Calculated properties

We ran r²SCAN+D3(BJ)-ATM on KAgSe(100) (P4/nmm) (slab thickness = 17.8 Å) and found that its electron affinity is 2.80 eV.
When the (100) surface of MgAg8Sn2 (C2/m) (14.6 Å film) is calculated with HSEsol, the work function is 4.38 eV.
When CaInF6(001) (Fm-3m) (slab thickness = 17.2 Å) is calculated with DFT (r2SCAN), the mean distance to the nearest neighbour is 2.088 Å, the distance between the film's outermost nuclei is 17.16 Å and the shortest distance between two atoms is 2.055 Å.
We ran LAK on a Ge dopant on a W site (site 2 of 2) in monoclinic WO3 (P2_1/c) (1 of 8 replaced) (remark: doubtful: it includes the strain energy of another functional's geometry) and found that its substitution energy is 6.85 eV.
We ran DFT (PBEsol) on a neutral Ga self-interstitial in Sr2IrGa2 (C2/m) (30-atom supercell) and found that its density of states within about 0.4 eV of the Fermi level is 0.634 states/eV per atom.
When a neutral vacancy on the Si sublattice (site 3 of 4) in Sn3Si4C3 (P1) (30-atom supercell) is calculated with SG4 (remark: doubtful: a label or description may not fit the structure that was computed), the density of states within about 0.4 eV of the Fermi level is 0.216 states/eV per atom.
We ran DFT (PBEsol) on a Sn dopant on a Sb site (site 1 of 5) in In2Ga4PSb5 (P3m1) (1 of 20 replaced) (remark: doubtful: the moment doesn't fit the electron count, so bands are partly filled on this k-mesh) and found that its net spin moment of the cell is 0.720 μB and its largest spin moment on one atom is 0.082 μB.
When a Sb dopant on a Se site (next to 3 Hf) in ordered Hf0.5Zr0.5SeTe (P-3m1) (1 of 16 replaced) is calculated with MS-B86bl (remark: doubtful: it includes the strain energy of another functional's geometry), the substitution energy is 2.21 eV.
When GeSi5(010) (P2_1/m) (H-terminated 5.8 Å slab) is calculated with HSE03, the ionization potential is 5.13 eV.
When orthorhombic KNbO3 is calculated with HSEsol+SOC, the calculated widest gap near the Fermi level is 3.372 eV and the calculated gap between filled and empty levels is 3.372 eV.
When a Bi dopant on a Ba site in scheelite-type BaWO4 (I4_1/a) (1 of 4 replaced) is calculated with DFT (PBEsol), the substitution energy is 6.75 eV.
When a Zr dopant on a Ti site (7-fold site) in Ti5Te4 (I4/m) (1 of 15 replaced) is calculated with MACE-MPA-0 (machine-learned potential), the substitution energy is -0.18 eV.